Q: What does optB88-vdW give for AcScWO6 (P312)?
A: The electron effective mass is 2.21 m_e.

Q: What does PET-OMat-S (machine-learned potential) give for RhPdZnGe (P4mm)?
A: The elastic constant C11 is 141.2 GPa, the elastic constant C12 is 148.7 GPa, the elastic constant C13 is 144.7 GPa, the elastic constant C33 is 139.9 GPa and the elastic constant C44 is 29.05 GPa.